DFT results

1. Cs1 Ga1 Te2 (space group C2/c): HSE06 calculated Eg^dir 2.28 eV
2. Bi1 Br1 O4 Y4 (space group Cmme): r²SCAN theoretical density 6.06 g/cm3, cohesive energy Ec 6.28 eV atom⁻¹
3. Al1 F6 K1 Rb2 (space group Fm-3m): HSE06 calculated band-gap energy 8.92 eV
4. Hg3(HF2)F (space group C2/m): r2SCAN+D4 V/N 16.5 Å³ per atom
5. I4 O1 Ta1 Tl1 (space group C2): r2SCAN+rVV10 formation energy -1.11 eV atom⁻¹
6. As1 H2 K1 O4 (space group Cc): r2SCAN+rVV10 net magnetic moment μ 0.00 μB per atom
7. Co4 Cr16 O39 (space group Pmm2): r2SCAN+U (remark: the magnetic order is undecided) maximum atomic magnetic moment μ_max 1.98 μ_B, μ0M 0.58 T, Fermi-level spin polarization magnitude 100 %, magnetic energy difference ΔE = E_other − EFM (lowest-energy other order) -11 meV per magnetic atom
8. Cu1 Se2 V1 (space group I-42d): r²SCAN calculated band-gap energy 0.22 eV